Computed values

At the harmonic transition-state theory on RPBE//rev-vdW-DF2 level, the reaction Ru(C2H5)Cp(CO)2* + H* → Ru(C2H5)(CO)2* + CpH* on Ru(10-15) (remark: only an estimate, as no saddle converged) shows a log10(k_f/s⁻¹) at 200 °C, per site at unit coverages of 0.3, a log10(k_f/s⁻¹) at 300 °C, per site at unit coverages of 2.7, a log10(k_f/s⁻¹) at 400 °C, per site at unit coverages of 4.4 and a log10 of the reverse rate constant in s⁻¹ at 300 °C, per site at unit coverages of -12.5.
At the harmonic transition-state theory on optB88-vdW//rev-vdW-DF2 level, the surface dissociation step N2H4(ad) → 2 NH2(ad) on molybdenum(111) (remark: the same calculation in rev-vdW-DF2 missed its lab check on barriers) shows a lg(k_fwd/s⁻¹) at 200 °C of 11.6, a lg(k_fwd/s⁻¹) at 300 °C of 11.9, a lg(k_fwd/s⁻¹) at 400 °C of 12.2, a log10 of the reverse rate constant in s⁻¹ at 300 °C, per site at unit coverages of -14.9 and a log10 of the reactive sticking coefficient at 300 °C of 0.0.